DFT results

O diffusion via the O-Si⁴⁺-O path in +1.5% strained a-SiO2 (model G, around site 75, ∠Si-O-Si = 133° and 170°)
functional: HSE06 (VASP, on relaxed structures, test path: True)
site energy difference (final site minus initial site): -0.602 eV
migration barrier: 1.73 eV